First-principles data

Task: estimate the PET-MAD-S 1.6 (machine-learned potential) result for Zr5Ti3Se8 (Cm, no. 8).
Answer: K0 100 GPa

Q: What does r2SCAN meta-GGA give for LaScV2O8 (I-4m2, no. 119)?
A: The K0 is 130 GPa.

Task: estimate the SevenNet-l3i5 (machine-learned potential) result for SrCa3Cu4 (P3m1, no. 156).
Answer: K0 24 GPa

Task: estimate the SevenNet-0 (machine-learned potential) result for Hg3ZnTe4 (I-42m, no. 121).
Answer: K0 37 GPa

Q: What does MACE-MPA-0 (machine-learned potential) give for ZrNiBi (F-43m, no. 216)?
A: The K0 is 117 GPa.

Task: estimate the PET-MAD-S 1.6 (machine-learned potential) result for Ba2RhPdGa (P4/nmm, no. 129).
Answer: K0 34 GPa

Q: What does PET-OMat-S (machine-learned potential) give for Hf2ZrNi4Si4 (Immm)?
A: The K0 is 170 GPa.

Q: What does DFT-LDA give for Pb3Sn2SeTe4 (I4/mmm, no. 139)?
A: The K0 is 50 GPa.